Computed values

Calculations on CdZn6Se2Te5 (space group R3m) with MACE-MPA-0 (machine-learned potential) yield a formation energy of -0.5 eV atom⁻¹.